Calculated properties

Ag$_{3}$NbSeTe$_{3}$ in R3m / r2SCAN+D3(BJ) / directional harmonic mean hole mass ⟨1/m$_{h}$*⟩⁻¹: 0.392 m0
aluminum orthovanadate in P2/c / DFT (r2SCAN) (remark: doubtful) / directional harmonic mean hole mass ⟨1/m$_{h}$*⟩⁻¹: 1.043 m0
BaCaOSe in P6$_{3}$mc / BEEF-vdW / directional harmonic mean hole mass ⟨1/m$_{h}$*⟩⁻¹: 1.619 m0 / G$_{H}$: 17.38 GPa / isotropic Young's modulus in the Voigt–Reuss–Hill (VRH) scheme: 45.65 GPa / elastic stiffness coefficient c$_{11}$: 61.04 GPa / elastic stiffness coefficient c$_{12}$: 29.89 GPa
trisodium vanadate in P$\bar{4}$3m / vdW-DF (remark: doubtful) / directional harmonic mean hole mass ⟨1/m$_{h}$*⟩⁻¹: 6.438 m0
Pb$_{2}$ZnSSe$_{2}$ in P3m1 / DFT (r2SCAN) / directional harmonic mean hole mass ⟨1/m$_{h}$*⟩⁻¹: 0.920 m0
BaCaZnS3 in Cmcm / DFT (r2SCAN) / directional harmonic mean hole mass ⟨1/m$_{h}$*⟩⁻¹: 0.659 m0
cesium lithium zirconium fluoride CsLiZrF$_{6}$ in P312 / WC / directional harmonic mean hole mass ⟨1/m$_{h}$*⟩⁻¹: 2.683 m0
Cd$_{8}$S$_{2}$Te$_{5}$Se in P1 / DFT (r2SCAN) / directional harmonic mean hole mass ⟨1/m$_{h}$*⟩⁻¹: 0.295 m0 / max. Γ phonon freq. (computed cell): 260.0 1/cm / mixing energy relative to Cd$_{4}$SSe$_{3}$ and Cd$_{4}$STe$_{3}$ in the Pmn21 structure: 3.127 meV/atom
Cu$_{2}$CdTiSTe$_{3}$ in Cm / DFT (r2SCAN) / directional harmonic mean hole mass ⟨1/m$_{h}$*⟩⁻¹: 0.477 m0
ordered In$_{0.625}$Al$_{0.375}$Sb in Cm / vdW-DF-cx (remark: doubtful: the gap is so narrow that the bands may be inverted) / directional harmonic mean hole mass ⟨1/m$_{h}$*⟩⁻¹: 0.053 m0
lithium zinc aluminum oxide LiZn$_{2}$AlO$_{4}$ in I$\bar{4}$2m / DFT (r2SCAN) / directional harmonic mean hole mass ⟨1/m$_{h}$*⟩⁻¹: 1.067 m0
cesium sodium selenide Cs$_{3}$NaSe in Pm$\bar{3}$m / DFT (r2SCAN) (remark: doubtful) / directional harmonic mean hole mass ⟨1/m$_{h}$*⟩⁻¹: 1.231 m0
Ca$_{2}$Ga$_{4}$Se$_{5}$S$_{3}$ in P1 / DFT (PBEsol) / directional harmonic mean hole mass ⟨1/m$_{h}$*⟩⁻¹: 0.604 m0 / G$_{H}$: 23.02 GPa / isotropic Young's modulus in the Voigt–Reuss–Hill (VRH) scheme: 57.77 GPa / max. Γ phonon freq. (computed cell): 362.7 1/cm / mixing energy relative to CaGa$_{2}$S$_{4}$ and CaGa$_{2}$Se$_{4}$ in the Cccm structure: 6.835 meV/atom / Poisson's ratio (Hill): 0.255
WMo3Te8 in Imm2 / SOGGA / directional harmonic mean hole mass ⟨1/m$_{h}$*⟩⁻¹: 1.480 m0
Ag3TaSe2Te2 in Cmm2 / TASK / directional harmonic mean hole mass ⟨1/m$_{h}$*⟩⁻¹: 0.560 m0
sodium tin gallium fluoride NaSnGaF$_{6}$ in P3 / rVV10 (remark: doubtful) / directional harmonic mean hole mass ⟨1/m$_{h}$*⟩⁻¹: 7.034 m0
GaAl$_{3}$P$_{3}$Sb in P3m1 / MS2 / directional harmonic mean hole mass ⟨1/m$_{h}$*⟩⁻¹: 0.296 m0
Cs4BeSb2 in R-3m / DFT (r2SCAN) / directional harmonic mean hole mass ⟨1/m$_{h}$*⟩⁻¹: 1.406 m0
YZnAsS in R-3m / HLE17 / directional harmonic mean hole mass ⟨1/m$_{h}$*⟩⁻¹: 0.414 m0
ZnTl$_{2}$SiP$_{4}$ in I$\bar{4}$2m / mTASK / directional harmonic mean hole mass ⟨1/m$_{h}$*⟩⁻¹: 0.196 m0
Ag2CdSiSe4 in I-42m / rMS-RPBEl / directional harmonic mean hole mass ⟨1/m$_{h}$*⟩⁻¹: 0.746 m0
tin lead sulfide SnPb$_{3}$S$_{8}$ in R$\bar{3}$ / r2SCAN+rVV10 / directional harmonic mean hole mass ⟨1/m$_{h}$*⟩⁻¹: 0.179 m0
Y2SSe2 in R-3m / rVV10 / directional harmonic mean hole mass ⟨1/m$_{h}$*⟩⁻¹: 0.915 m0 / G$_{H}$: 17.48 GPa / isotropic Young's modulus in the Voigt–Reuss–Hill (VRH) scheme: 44.92 GPa / elastic stiffness coefficient c$_{11}$: 87.28 GPa / elastic stiffness coefficient c$_{12}$: 25.64 GPa
Na2YScSe2S2 in P2/m / r2SCAN+D3(BJ) / directional harmonic mean hole mass ⟨1/m$_{h}$*⟩⁻¹: 0.490 m0
Ba2NiPdO6 in P3m1 / DFT (PBEsol) (remark: doubtful) / directional harmonic mean hole mass ⟨1/m$_{h}$*⟩⁻¹: 2.180 m0
Mg2AlNbO6 in Fm-3m / AM05 (remark: doubtful) / directional harmonic mean hole mass ⟨1/m$_{h}$*⟩⁻¹: 1.424 m0
Pb$_{3}$SnSe$_{3}$S in Cm / DFT (r2SCAN) (remark: doubtful: the cells may differ in a second way, such as a distortion that only some of them made, so their differences needn't come from the stated change) / directional harmonic mean hole mass ⟨1/m$_{h}$*⟩⁻¹: 0.130 m0
zinc gallium sulfide Zn$_{5}$Ga$_{2}$S$_{8}$ in I$\bar{4}$m2 / DFT (PBEsol) / directional harmonic mean hole mass ⟨1/m$_{h}$*⟩⁻¹: 0.468 m0 / G$_{H}$: 32.79 GPa / isotropic Young's modulus in the Voigt–Reuss–Hill (VRH) scheme: 84.01 GPa / elastic stiffness coefficient c$_{11}$: 111.1 GPa / elastic stiffness coefficient c$_{12}$: 26.92 GPa
BAl4As4Sb in Imm2 / DFT (r2SCAN) (remark: doubtful) / directional harmonic mean hole mass ⟨1/m$_{h}$*⟩⁻¹: 0.369 m0
HfTi2GeC4 in P3m1 / DFT (r2SCAN) / directional harmonic mean hole mass ⟨1/m$_{h}$*⟩⁻¹: 2.091 m0
sodium silver titanium selenide Na$_{2}$Ag$_{2}$TiSe$_{4}$ in C222 / DFT (r2SCAN) / directional harmonic mean hole mass ⟨1/m$_{h}$*⟩⁻¹: 0.666 m0
barium iron oxide BaFe$_{2}$O$_{6}$ in P$\bar{3}$1m / MGGAC (remark: not the ground state) / directional harmonic mean hole mass ⟨1/m$_{h}$*⟩⁻¹: 0.907 m0 / maximum local spin moment: 2.507 Bohr magnetons